Relaxed structures from a DFT study of the etch step *Al + *NH2 + HCl(g) → *Al-Cl + NH3(g) (HCl turning NH2 into NH3; once the site has reacted with 1 HCl) on AlN(10-10), with one F on each top Al and one H on each top N

They can include metastable forms, forms that only their symmetry keeps from distorting, and reference structures, such as a clean host or a free molecule. Many lattices were held, and may come from another functional. Learned potentials proposed many of the starting structures, and made any amorphous part.

A slab (48 Al, 2 Cl, 12 F, 14 H and 48 N atoms), relaxed in r2SCAN+rVV10 with the first 60 atoms held:
124
Lattice="10.556 0 0 -4.6852 8.7729 0 0 0 27.5" pbc="T T F"
F 1.662 0.183 6
F 4.399 1.645 6
F 7.137 3.107 6
F -0.681 4.57 6
F 2.057 6.031 6
F 4.794 7.494 6
H 8.136 1.237 6.637
H 0.318 2.699 6.636
H 3.056 4.161 6.636
H 5.794 5.623 6.637
H -2.025 7.085 6.637
H 0.713 8.548 6.637
Al 1.38 0.71 7.552
N 8.307 0.917 7.597
Al 4.118 2.172 7.552
N 0.489 2.379 7.597
Al 6.856 3.635 7.552
N 3.227 3.841 7.597
Al -0.963 5.097 7.552
N 5.964 5.304 7.597
Al 1.775 6.559 7.552
N -1.854 6.766 7.597
Al 4.513 8.021 7.552
N 0.884 8.228 7.597
Al 6.636 0.751 8.45
N 3.015 0.944 8.467
Al -1.182 2.213 8.45
N 5.753 2.406 8.467
Al 1.556 3.675 8.45
N -2.065 3.868 8.467
Al 4.294 5.137 8.45
N 0.672 5.33 8.467
Al -3.524 6.599 8.45
N 3.41 6.792 8.467
Al -0.787 8.061 8.45
N -4.408 8.254 8.467
N 6.924 0.213 10.236
N -0.894 1.675 10.236
N 1.843 3.137 10.236
N 4.581 4.599 10.236
N -3.237 6.062 10.236
N -0.499 7.524 10.236
Al 0 0 10.25
Al 2.738 1.462 10.25
Al 5.476 2.924 10.25
Al -2.342 4.386 10.25
Al 0.395 5.848 10.25
Al 3.133 7.311 10.25
Al 5.278 0.001 11.14
Al 8.015 1.463 11.14
Al 0.197 2.925 11.14
Al 2.935 4.387 11.14
Al 5.673 5.849 11.14
Al -2.145 7.311 11.14
N 1.646 0.213 11.15
N 4.383 1.675 11.15
N 7.121 3.137 11.151
N -0.697 4.6 11.15
N 2.041 6.062 11.15
N 4.779 7.524 11.15
Al 1.373 0.721 12.938
N 8.296 0.941 12.926
Al 4.107 2.192 12.925
N 0.469 2.397 12.926
Al 6.837 3.667 12.939
N 3.214 3.864 12.919
Al -0.973 5.13 12.938
Al 1.747 6.588 12.928
N -1.875 6.792 12.949
Al 4.506 8.032 12.937
N 0.871 8.264 12.907
N 5.964 5.35 12.973
Al 6.635 0.735 13.816
N 3.018 0.952 13.814
Al 9.373 2.205 13.81
N 5.746 2.415 13.834
Al 1.56 3.663 13.807
N 8.478 3.885 13.842
Al 4.289 5.112 13.808
N 0.674 5.325 13.817
N 3.401 6.786 13.828
Al -3.462 6.572 13.939
Al -0.765 8.041 13.861
N 6.159 8.227 13.853
Al 10.498 0.04 15.582
N 6.91 0.241 15.594
Al 2.765 1.512 15.573
N 9.651 1.686 15.588
Al 5.471 2.914 15.625
N 1.857 3.135 15.582
Al 8.223 4.355 15.642
N 4.536 4.562 15.612
Al 0.343 5.931 15.593
Al 3.042 7.357 15.581
N -0.443 7.559 15.572
N 7.277 5.986 15.85
H -2.471 8.228 16.341
N 1.61 0.286 16.408
N -0.631 4.552 16.405
Al 5.51 5.871 16.405
N 4.717 7.541 16.418
Al 8.023 1.419 16.514
N 4.386 1.654 16.481
Al 0.225 2.895 16.469
N 7.131 3.07 16.471
Al 2.888 4.377 16.502
N 2.038 6.039 16.455
Al 0.566 8.733 16.512
H 1.531 0.514 17.403
H -0.749 4.746 17.404
H 1.859 6.382 17.407
H 4.544 7.861 17.38
H 4.251 1.939 17.457
H 7.009 3.321 17.46
Al -2.852 6.176 17.769
F 0.553 2.393 18.025
F 8.382 0.882 18.053
F 3.235 4.007 18.108
F 5.961 5.819 18.117
F 0.975 8.249 18.062
F -2.274 4.761 18.443
Cl -2.18 7.739 18.979
H 4.545 3.445 19.282
Cl 5.593 2.751 19.589

A slab (48 Al, 2 Cl, 12 F, 14 H and 48 N atoms), relaxed in r2SCAN+rVV10 with the first 60 atoms held:
124
Lattice="10.556 0 0 -4.6852 8.7729 0 0 0 27.5" pbc="T T F"
F 1.662 0.183 6
F 4.399 1.645 6
F 7.137 3.107 6
F -0.681 4.57 6
F 2.057 6.031 6
F 4.794 7.494 6
H 8.136 1.237 6.637
H 0.318 2.699 6.636
H 3.056 4.161 6.636
H 5.794 5.623 6.637
H -2.025 7.085 6.637
H 0.713 8.548 6.637
Al 1.38 0.71 7.552
N 8.307 0.917 7.597
Al 4.118 2.172 7.552
N 0.489 2.379 7.597
Al 6.856 3.635 7.552
N 3.227 3.841 7.597
Al -0.963 5.097 7.552
N 5.964 5.304 7.597
Al 1.775 6.559 7.552
N -1.854 6.766 7.597
Al 4.513 8.021 7.552
N 0.884 8.228 7.597
Al 6.636 0.751 8.45
N 3.015 0.944 8.467
Al -1.182 2.213 8.45
N 5.753 2.406 8.467
Al 1.556 3.675 8.45
N -2.065 3.868 8.467
Al 4.294 5.137 8.45
N 0.672 5.33 8.467
Al -3.524 6.599 8.45
N 3.41 6.792 8.467
Al -0.787 8.061 8.45
N -4.408 8.254 8.467
N 6.924 0.213 10.236
N -0.894 1.675 10.236
N 1.843 3.137 10.236
N 4.581 4.599 10.236
N -3.237 6.062 10.236
N -0.499 7.524 10.236
Al 0 0 10.25
Al 2.738 1.462 10.25
Al 5.476 2.924 10.25
Al -2.342 4.386 10.25
Al 0.395 5.848 10.25
Al 3.133 7.311 10.25
Al 5.278 0.001 11.14
Al 8.015 1.463 11.14
Al 0.197 2.925 11.14
Al 2.935 4.387 11.14
Al 5.673 5.849 11.14
Al -2.145 7.311 11.14
N 1.646 0.213 11.15
N 4.383 1.675 11.15
N 7.121 3.137 11.151
N -0.697 4.6 11.15
N 2.041 6.062 11.15
N 4.779 7.524 11.15
Al 1.374 0.72 12.938
N 8.297 0.94 12.926
Al 4.109 2.192 12.926
N 0.47 2.396 12.925
Al 6.836 3.667 12.939
N 3.215 3.865 12.918
Al -0.972 5.13 12.938
Al 1.747 6.589 12.929
Al 4.506 8.032 12.937
N 0.872 8.264 12.907
N 5.965 5.351 12.97
N -1.875 6.793 12.95
Al 6.636 0.734 13.817
N 3.019 0.951 13.815
Al 9.374 2.204 13.807
N 5.747 2.415 13.837
Al 1.562 3.663 13.805
N 8.478 3.883 13.84
Al 4.29 5.115 13.806
N 0.675 5.325 13.819
N 3.4 6.787 13.829
Al -3.462 6.571 13.94
Al -0.763 8.04 13.861
N 6.16 8.228 13.854
Al 10.5 0.038 15.583
N 6.912 0.242 15.595
Al 2.768 1.511 15.573
N -0.901 1.687 15.587
Al 5.467 2.918 15.627
N 1.857 3.132 15.578
Al 8.221 4.355 15.637
N 4.539 4.566 15.604
Al 0.347 5.932 15.596
Al 3.042 7.355 15.585
N -0.438 7.561 15.574
N 7.277 5.984 15.847
H -2.47 8.223 16.329
N 1.613 0.282 16.41
N -0.634 4.554 16.405
Al 5.509 5.87 16.41
N 4.718 7.542 16.421
Al 8.026 1.418 16.511
N 4.387 1.658 16.492
Al 0.226 2.901 16.456
N 7.128 3.068 16.475
Al 2.895 4.37 16.506
N 2.041 6.033 16.459
Al 0.567 8.736 16.517
H 1.55 0.487 17.41
H -0.751 4.745 17.405
H 1.867 6.375 17.413
H 4.547 7.858 17.385
H 4.204 1.972 17.452
H 7.044 3.343 17.459
Al -2.844 6.169 17.768
F 0.54 2.426 18.035
F 8.401 0.908 18.054
F 3.266 3.929 18.072
F 5.97 5.818 18.117
F 1.005 8.26 18.061
F -2.296 4.736 18.438
Cl -2.119 7.721 18.952
H 1.568 2.438 19.665
Cl 2.297 2.137 20.682

A slab (48 Al, 2 Cl, 12 F, 11 H and 47 N atoms), relaxed in r2SCAN+rVV10 with the first 60 atoms held:
120
Lattice="10.556 0 0 -4.6852 8.7729 0 0 0 27.5" pbc="T T F"
F 1.662 0.183 6
F 4.399 1.645 6
F 7.137 3.107 6
F -0.681 4.57 6
F 2.057 6.031 6
F 4.794 7.494 6
H 8.136 1.237 6.637
H 0.318 2.699 6.636
H 3.056 4.161 6.636
H 5.794 5.623 6.637
H -2.025 7.085 6.637
H 0.713 8.548 6.637
Al 1.38 0.71 7.552
N 8.307 0.917 7.597
Al 4.118 2.172 7.552
N 0.489 2.379 7.597
Al 6.856 3.635 7.552
N 3.227 3.841 7.597
Al -0.963 5.097 7.552
N 5.964 5.304 7.597
Al 1.775 6.559 7.552
N -1.854 6.766 7.597
Al 4.513 8.021 7.552
N 0.884 8.228 7.597
Al 6.636 0.751 8.45
N 3.015 0.944 8.467
Al -1.182 2.213 8.45
N 5.753 2.406 8.467
Al 1.556 3.675 8.45
N -2.065 3.868 8.467
Al 4.294 5.137 8.45
N 0.672 5.33 8.467
Al -3.524 6.599 8.45
N 3.41 6.792 8.467
Al -0.787 8.061 8.45
N -4.408 8.254 8.467
N 6.924 0.213 10.236
N -0.894 1.675 10.236
N 1.843 3.137 10.236
N 4.581 4.599 10.236
N -3.237 6.062 10.236
N -0.499 7.524 10.236
Al 0 0 10.25
Al 2.738 1.462 10.25
Al 5.476 2.924 10.25
Al -2.342 4.386 10.25
Al 0.395 5.848 10.25
Al 3.133 7.311 10.25
Al 5.278 0.001 11.14
Al 8.015 1.463 11.14
Al 0.197 2.925 11.14
Al 2.935 4.387 11.14
Al 5.673 5.849 11.14
Al -2.145 7.311 11.14
N 1.646 0.213 11.15
N 4.383 1.675 11.15
N 7.121 3.137 11.151
N -0.697 4.6 11.15
N 2.041 6.062 11.15
N 4.779 7.524 11.15
Al 1.36 0.737 12.941
N 8.292 0.938 12.929
Al 4.12 2.189 12.934
N 0.469 2.407 12.924
Al 6.842 3.656 12.933
N 3.213 3.855 12.922
Al -0.976 5.132 12.934
N 5.956 5.337 12.927
Al 1.762 6.591 12.931
N -1.867 6.808 12.936
Al 4.493 8.04 12.932
N 0.864 8.259 12.936
Al 9.369 2.202 13.827
N 5.763 2.395 13.836
Al 1.558 3.663 13.81
N -2.066 3.875 13.813
Al 4.308 5.108 13.816
N 0.674 5.34 13.831
Al -3.508 6.586 13.841
N 3.413 6.778 13.822
Al 6.657 0.713 13.866
N 3.007 0.937 13.851
Al -0.766 8.037 13.872
N -4.413 8.268 13.871
Al 10.339 0.041 15.592
N 6.945 0.163 15.625
Al 2.812 1.581 15.569
N 9.627 1.723 15.611
Al 5.501 2.938 15.619
N 1.829 3.134 15.592
Al 8.202 4.374 15.591
N 4.59 4.574 15.581
Al 0.433 5.902 15.612
N -3.225 6.046 15.601
Al 3.116 7.297 15.608
N -0.474 7.55 15.66
N -0.698 4.648 16.436
N 4.395 1.675 16.471
Al 0.171 2.951 16.506
N 7.157 3.14 16.479
Al 2.97 4.342 16.52
Al 5.693 5.791 16.513
N 2.091 5.99 16.463
N 4.788 7.435 16.451
Al -1.945 6.951 16.629
Al 5.388 0.065 16.771
Al 7.905 1.4 16.767
Cl 1.623 0.233 17.034
H 4.229 2.067 17.409
H 6.919 3.501 17.414
H -0.82 4.835 17.441
H 1.893 6.282 17.43
H 4.627 7.779 17.408
F 6.483 1.081 17.894
F 8.945 0.828 17.982
F 0.475 2.73 18.117
F 3.253 3.776 18.056
F 5.824 5.222 18.066
F -2.235 6.35 18.147
Cl 0.297 7.638 18.557

A slab (48 Al, 2 Cl, 12 F, 11 H and 47 N atoms), relaxed in r2SCAN+rVV10 with the first 60 atoms held:
120
Lattice="10.556 0 0 -4.6852 8.7729 0 0 0 27.5" pbc="T T F"
F 1.662 0.183 6
F 4.399 1.645 6
F 7.137 3.107 6
F -0.681 4.57 6
F 2.057 6.031 6
F 4.794 7.494 6
H 8.136 1.237 6.637
H 0.318 2.699 6.636
H 3.056 4.161 6.636
H 5.794 5.623 6.637
H -2.025 7.085 6.637
H 0.713 8.548 6.637
Al 1.38 0.71 7.552
N 8.307 0.917 7.597
Al 4.118 2.172 7.552
N 0.489 2.379 7.597
Al 6.856 3.635 7.552
N 3.226 3.841 7.597
Al -0.962 5.097 7.552
N 5.964 5.304 7.597
Al 1.775 6.559 7.552
N -1.854 6.766 7.597
Al 4.513 8.021 7.552
N 0.884 8.228 7.597
Al 6.636 0.751 8.45
Al -1.182 2.213 8.45
Al 1.556 3.675 8.45
Al 4.294 5.137 8.45
Al -3.524 6.599 8.45
Al -0.787 8.061 8.45
N 3.015 0.944 8.467
N 5.753 2.406 8.467
N -2.066 3.868 8.467
N 0.672 5.33 8.467
N 3.41 6.792 8.467
N -4.408 8.254 8.467
Al 0 0 10.25
N 6.924 0.213 10.236
Al 2.738 1.462 10.25
N -0.894 1.675 10.236
Al 5.476 2.924 10.25
N 1.843 3.137 10.236
Al -2.342 4.386 10.25
N 4.581 4.6 10.236
Al 0.395 5.848 10.25
N -3.237 6.062 10.236
Al 3.133 7.311 10.25
N -0.5 7.524 10.236
Al 5.278 0.001 11.14
Al 8.015 1.463 11.14
Al 0.197 2.925 11.14
Al 2.935 4.387 11.14
Al 5.673 5.849 11.14
Al -2.146 7.312 11.14
N 1.646 0.213 11.15
N 4.383 1.675 11.15
N 7.121 3.137 11.151
N -0.697 4.6 11.15
N 2.041 6.062 11.15
N 4.778 7.524 11.15
Al 1.37 0.73 12.942
N 8.297 0.934 12.922
Al 4.121 2.205 12.925
N 0.477 2.403 12.923
Al 6.837 3.661 12.932
N 3.214 3.87 12.919
Al -0.977 5.128 12.935
N 5.959 5.341 12.937
Al 1.758 6.595 12.935
N -1.878 6.795 12.942
Al 4.499 8.031 12.934
N 0.854 8.261 12.935
Al 6.646 0.732 13.828
N 3.019 0.948 13.834
Al 9.384 2.19 13.807
N 5.756 2.412 13.842
Al 1.558 3.682 13.801
N 8.491 3.858 13.813
Al 4.306 5.127 13.831
N 0.667 5.351 13.833
N 3.404 6.796 13.835
Al -3.495 6.553 13.896
Al -0.788 8.029 13.865
N -4.395 8.237 13.864
Al 2.85 1.632 15.536
N 6.936 0.191 15.592
N 9.668 1.646 15.586
Al 5.489 3.002 15.634
N 1.837 3.157 15.571
Al 8.203 4.358 15.592
N 4.568 4.627 15.588
Al 0.381 5.883 15.631
Al 3.11 7.297 15.632
Al 5.718 8.735 15.585
N -3.211 6.018 15.691
N -0.537 7.533 15.652
N -0.686 4.543 16.39
Al 8.026 1.411 16.527
N 4.441 1.682 16.458
Al 0.206 2.904 16.489
N 7.172 3.07 16.459
Al 2.953 4.379 16.533
N 2.038 6.032 16.497
N 4.77 7.448 16.513
Al 0.615 8.761 16.526
Al 5.723 5.788 16.74
Cl 1.676 0.341 16.948
Al -1.982 6.926 16.866
H 4.259 1.999 17.42
H 6.971 3.383 17.418
H -0.758 4.769 17.39
H 4.593 7.851 17.445
H 1.846 6.345 17.458
F 5.473 4.604 17.948
F 2.985 3.696 18.048
F -0.808 6.559 18.04
F 8.399 0.863 18.05
F 0.297 2.563 18.105
F 1.036 8.468 18.103
Cl -3.514 6.711 18.581

A slab (48 Al, 2 Cl, 12 F, 11 H and 47 N atoms), relaxed in r2SCAN+rVV10 with the first 60 atoms held:
120
Lattice="10.556 0 0 -4.6852 8.7729 0 0 0 27.5" pbc="T T F"
F 1.662 0.183 6
F 4.399 1.645 6
F 7.137 3.107 6
F -0.681 4.57 6
F 2.057 6.031 6
F 4.794 7.494 6
H 8.136 1.237 6.637
H 0.318 2.699 6.636
H 3.056 4.161 6.636
H 5.794 5.623 6.637
H -2.025 7.085 6.637
H 0.713 8.548 6.637
Al 1.38 0.71 7.552
N 8.307 0.917 7.597
Al 4.118 2.172 7.552
N 0.489 2.379 7.597
Al 6.856 3.635 7.552
N 3.227 3.841 7.597
Al -0.963 5.097 7.552
N 5.964 5.304 7.597
Al 1.775 6.559 7.552
N -1.854 6.766 7.597
Al 4.513 8.021 7.552
N 0.884 8.228 7.597
Al 6.636 0.751 8.45
N 3.015 0.944 8.467
Al -1.182 2.213 8.45
N 5.753 2.406 8.467
Al 1.556 3.675 8.45
N -2.065 3.868 8.467
Al 4.294 5.137 8.45
N 0.672 5.33 8.467
Al -3.524 6.599 8.45
N 3.41 6.792 8.467
Al -0.787 8.061 8.45
N -4.408 8.254 8.467
N 6.924 0.213 10.236
N -0.894 1.675 10.236
N 1.843 3.137 10.236
N 4.581 4.599 10.236
N -3.237 6.062 10.236
N -0.499 7.524 10.236
Al 0 0 10.25
Al 2.738 1.462 10.25
Al 5.476 2.924 10.25
Al -2.342 4.386 10.25
Al 0.395 5.848 10.25
Al 3.133 7.311 10.25
Al 5.278 0.001 11.14
Al 8.015 1.463 11.14
Al 0.197 2.925 11.14
Al 2.935 4.387 11.14
Al 5.673 5.849 11.14
Al -2.145 7.311 11.14
N 1.646 0.213 11.15
N 4.383 1.675 11.15
N 7.121 3.137 11.151
N -0.697 4.6 11.15
N 2.041 6.062 11.15
N 4.779 7.524 11.15
Al 1.364 0.741 12.939
N 8.295 0.945 12.926
Al 4.117 2.195 12.929
N 0.47 2.406 12.924
Al 6.833 3.658 12.933
N 3.209 3.856 12.923
Al -0.971 5.127 12.933
N 5.944 5.338 12.936
Al 1.767 6.586 12.933
N -1.867 6.802 12.934
Al 4.486 8.041 12.931
N 0.873 8.257 12.929
N 3.018 0.928 13.841
Al -1.18 2.207 13.83
N 5.751 2.404 13.843
Al 1.564 3.649 13.831
N 8.485 3.875 13.811
Al 4.29 5.103 13.846
N 0.68 5.33 13.83
Al -3.511 6.585 13.834
N 3.413 6.784 13.834
Al 6.657 0.724 13.853
Al -0.757 8.033 13.855
N -4.413 8.266 13.864
Al 10.354 0.042 15.569
N 6.984 0.185 15.6
Al 2.854 1.576 15.559
N -0.919 1.719 15.623
Al 5.45 2.972 15.625
N 1.826 3.082 15.59
Al 8.179 4.392 15.574
N 4.525 4.595 15.622
Al 0.433 5.888 15.604
N -3.241 6.07 15.61
Al 3.109 7.287 15.623
N -0.458 7.548 15.632
N -0.737 4.66 16.426
N 4.439 1.634 16.496
N 7.109 3.174 16.452
Al 5.661 5.794 16.518
N 2.068 6.007 16.511
N 4.777 7.482 16.489
Al -1.925 6.959 16.584
Al 5.447 0.036 16.731
Al 7.954 1.497 16.689
Al 0.177 2.984 16.665
Al 2.828 4.285 16.72
Cl 1.628 0.242 17.03
H 4.272 2.055 17.422
H 6.925 3.515 17.406
H -0.859 4.909 17.417
H 1.79 6.36 17.438
H 4.647 7.73 17.475
F 6.784 0.953 17.926
F 1.24 3.668 17.907
F 3.718 3.8 18.066
F 6.012 5.418 18.097
F 0.538 7.806 18.071
F -1.902 6.539 18.181
Cl 9.466 1.981 18.435

A slab (48 Al, 2 Cl, 12 F, 11 H and 47 N atoms), relaxed in r2SCAN+rVV10 with the first 60 atoms held:
120
Lattice="10.556 0 0 -4.6852 8.7729 0 0 0 27.5" pbc="T T F"
F 1.662 0.183 6
F 4.399 1.645 6
F 7.137 3.107 6
F -0.681 4.57 6
F 2.057 6.031 6
F 4.794 7.494 6
H 8.136 1.237 6.637
H 0.318 2.699 6.636
H 3.056 4.161 6.636
H 5.794 5.623 6.637
H -2.025 7.085 6.637
H 0.713 8.548 6.637
Al 1.38 0.71 7.552
N 8.307 0.917 7.597
Al 4.118 2.172 7.552
N 0.489 2.379 7.597
Al 6.856 3.635 7.552
N 3.227 3.841 7.597
Al -0.963 5.097 7.552
N 5.964 5.304 7.597
Al 1.775 6.559 7.552
N -1.854 6.766 7.597
Al 4.513 8.021 7.552
N 0.884 8.228 7.597
Al 6.636 0.751 8.45
N 3.015 0.944 8.467
Al -1.182 2.213 8.45
N 5.753 2.406 8.467
Al 1.556 3.675 8.45
N -2.065 3.868 8.467
Al 4.294 5.137 8.45
N 0.672 5.33 8.467
Al -3.524 6.599 8.45
N 3.41 6.792 8.467
Al -0.787 8.061 8.45
N -4.408 8.254 8.467
N 6.924 0.213 10.236
N -0.894 1.675 10.236
N 1.843 3.137 10.236
N 4.581 4.599 10.236
N -3.237 6.062 10.236
N -0.499 7.524 10.236
Al 0 0 10.25
Al 2.738 1.462 10.25
Al 5.476 2.924 10.25
Al -2.342 4.386 10.25
Al 0.395 5.848 10.25
Al 3.133 7.311 10.25
Al 5.278 0.001 11.14
Al 8.015 1.463 11.14
Al 0.197 2.925 11.14
Al 2.935 4.387 11.14
Al 5.673 5.849 11.14
Al -2.145 7.311 11.14
N 1.646 0.213 11.15
N 4.383 1.675 11.15
N 7.121 3.137 11.151
N -0.697 4.6 11.15
N 2.041 6.062 11.15
N 4.779 7.524 11.15
Al 1.364 0.741 12.937
N 8.3 0.943 12.926
Al 4.114 2.201 12.933
N 0.479 2.409 12.928
Al 6.834 3.653 12.932
N 3.206 3.862 12.929
Al -0.97 5.118 12.938
N 5.947 5.333 12.925
Al 1.766 6.592 12.935
N -1.863 6.795 12.929
Al 4.487 8.038 12.93
N 0.867 8.265 12.933
Al -1.165 2.191 13.834
N 5.749 2.408 13.837
Al 1.562 3.657 13.849
N 8.488 3.857 13.817
Al 4.293 5.12 13.834
N 0.682 5.333 13.827
Al -3.505 6.568 13.823
N 3.403 6.801 13.846
Al -0.771 8.036 13.838
N -4.398 8.245 13.837
Al 6.661 0.739 13.856
N 3.006 0.941 13.863
Al 5.705 8.766 15.549
N 6.945 0.241 15.623
Al 2.799 1.621 15.576
N -0.858 1.669 15.599
Al 5.465 2.956 15.626
N 1.806 3.153 15.649
Al 8.166 4.351 15.586
N 4.565 4.597 15.588
Al 0.454 5.859 15.604
N 7.32 6.039 15.595
Al 3.104 7.345 15.648
N -0.47 7.514 15.611
N -0.747 4.686 16.423
N 4.407 1.647 16.471
N 7.106 3.105 16.489
Al 5.674 5.792 16.523
N 2.074 6.035 16.525
N 4.796 7.455 16.461
Al 0.638 8.765 16.529
Al -1.925 6.902 16.575
Al 8.118 1.498 16.745
Al 0.085 2.966 16.727
Al 2.939 4.346 16.672
Cl 1.634 0.21 17.018
H 4.269 1.984 17.433
H 6.96 3.51 17.424
H -0.874 4.898 17.422
H 4.591 7.788 17.414
H 1.848 6.389 17.465
F -1.28 2.489 17.858
F 8.015 0.391 18.026
F 3.897 3.978 18.014
F 6.181 5.429 18.065
F 0.708 8.204 18.091
F -1.747 6.612 18.189
Cl 1.25 3.401 18.541

A slab (48 Al, 2 Cl, 12 F, 11 H and 47 N atoms), relaxed in r2SCAN+rVV10 with the first 60 atoms held:
120
Lattice="10.556 0 0 -4.6852 8.7729 0 0 0 27.5" pbc="T T F"
F 1.662 0.183 6
F 4.399 1.645 6
F 7.137 3.107 6
F -0.681 4.57 6
F 2.057 6.031 6
F 4.794 7.494 6
H 8.136 1.237 6.637
H 0.318 2.699 6.636
H 3.056 4.161 6.636
H 5.794 5.623 6.637
H -2.025 7.085 6.637
H 0.713 8.548 6.637
Al 1.38 0.71 7.552
N 8.307 0.917 7.597
Al 4.118 2.172 7.552
N 0.489 2.379 7.597
Al 6.856 3.635 7.552
N 3.227 3.841 7.597
Al -0.963 5.097 7.552
N 5.964 5.304 7.597
Al 1.775 6.559 7.552
N -1.854 6.766 7.597
Al 4.513 8.021 7.552
N 0.884 8.228 7.597
Al 6.636 0.751 8.45
N 3.015 0.944 8.467
Al -1.182 2.213 8.45
N 5.753 2.406 8.467
Al 1.556 3.675 8.45
N -2.065 3.868 8.467
Al 4.294 5.137 8.45
N 0.672 5.33 8.467
Al -3.524 6.599 8.45
N 3.41 6.792 8.467
Al -0.787 8.061 8.45
N -4.408 8.254 8.467
N 6.924 0.213 10.236
N -0.894 1.675 10.236
N 1.843 3.137 10.236
N 4.581 4.599 10.236
N -3.237 6.062 10.236
N -0.499 7.524 10.236
Al 0 0 10.25
Al 2.738 1.462 10.25
Al 5.476 2.924 10.25
Al -2.342 4.386 10.25
Al 0.395 5.848 10.25
Al 3.133 7.311 10.25
Al 5.278 0.001 11.14
Al 8.015 1.463 11.14
Al 0.197 2.925 11.14
Al 2.935 4.387 11.14
Al 5.673 5.849 11.14
Al -2.145 7.311 11.14
N 1.646 0.213 11.15
N 4.383 1.675 11.15
N 7.121 3.137 11.151
N -0.697 4.6 11.15
N 2.041 6.062 11.15
N 4.779 7.524 11.15
Al 1.373 0.741 12.934
N 8.288 0.944 12.921
Al 4.103 2.197 12.934
N 0.475 2.406 12.926
Al 6.844 3.647 12.941
N 3.2 3.868 12.933
Al -0.966 5.128 12.935
N 5.951 5.322 12.93
Al 1.763 6.584 12.945
N -1.855 6.808 12.933
Al 4.487 8.045 12.918
N 0.872 8.258 12.935
Al 9.382 2.191 13.822
N 5.743 2.399 13.836
N -2.054 3.872 13.825
Al 4.299 5.113 13.829
Al -3.502 6.572 13.805
N 3.423 6.793 13.835
N 6.146 8.238 13.81
Al 6.653 0.727 13.855
N 3.013 0.955 13.862
Al 1.546 3.66 13.851
N 0.664 5.343 13.854
Al -0.755 8.052 13.865
Al 10.44 0.003 15.531
N 6.966 0.214 15.617
Al 2.757 1.574 15.615
N 9.645 1.628 15.574
Al 5.447 2.936 15.612
N 1.798 3.142 15.633
Al -2.327 4.404 15.598
N 4.564 4.592 15.615
N -3.21 6.073 15.59
Al 3.136 7.344 15.613
Al 0.402 5.875 15.651
N -0.474 7.556 15.666
F 1.684 0.101 16.135
N 7.095 3.19 16.404
N 2.083 6.05 16.443
N 4.382 1.633 16.527
Al 2.917 4.375 16.533
N -0.671 4.573 16.528
Al 5.717 5.788 16.522
Al -2.066 7.202 16.516
N 4.842 7.481 16.491
Al 5.433 0.038 16.749
Al 7.994 1.551 16.689
Al 0.083 2.773 16.726
H 6.935 3.506 17.369
H 1.901 6.328 17.416
H 4.21 2.015 17.469
H -0.881 4.865 17.492
H 4.717 7.744 17.475
F 1.051 1.856 17.779
F 9.15 2.293 17.887
F 6.903 0.981 17.952
F 6.022 5.267 18.069
F -2.464 7.194 18.109
Cl 3.185 3.968 18.598
Cl 0.437 7.696 18.589
